| crystal | symmetry | system | functional | remark | ρph(300 K) in the ab plane [μΩ·cm] | phonon-limited resistivity along the c axis at 300 K [μΩ·cm] | electron-phonon coupling constant λ | electron mean free path at 300 K [nm] |
|---|---|---|---|---|---|---|---|---|
| Mg2TaIn | #123 | - | DFT-r2SCAN | - | 11.66 | 11.81 | 0.139 | 18.31 |
| ScZr3 | #187 | fixed YZr3 cell | DFT-PBEsol | - | 75.95 | 123.4 | 0.486 | 2.815 |
| Hf3TiC2Si2 | P3m1 | - | DFT-r2SCAN | - | 27.37 | 33.19 | 0.583 | 5.311 |
| Zr3AuAl3Si2 | #189 | - | DFT-r2SCAN | doubtful | 161.5 | 158.5 | 1.082 | 3.071 |